{"compound": "interstitial F at the Σ11 symmetric tilt grain boundary (113)[1-10] in NiSi2 with the fluorite (CaF2) structure", "system": "most favorable interstitial site, 1 solute per 0.72 nm² of boundary", "method": "r²SCAN", "remark": "not checked against measurements", "energy change on segregation from an interstitial site in bulk NiSi2 (negative if energetically favourable) [eV]": -2.24}
{"compound": "interstitial H at the Si-terminated NiSi2(111)–Ta-terminated WC-type TaN(0001) coincidence boundary", "system": "lowest-energy interstitial position, area per solute 0.88 nm², commensurate at 7:12 surface cells, twist angle of 10.9°, in-plane strains of -1% and -1% in TaN", "method": "r²SCAN", "remark": "not checked against measurements; an idealized interface, with no sites tried inside the TaN", "energy change on segregation from an interstitial site in bulk NiSi2 (negative if energetically favourable) [eV]": -1.95}